Calculated properties

* Mo(CO)3 adsorbed on Si-terminated hexagonal MoSi2(10-11): rev-vdW-DF2 minimum adsorbate–surface Mo–Si distance 2.53 angstrom, shortest adsorbate-surface Mo-Mo bond length 3.07 angstrom, d_max(Mo-C) within the adsorbate 2.02 angstrom, d_max(C-O) within the adsorbate 1.16 angstrom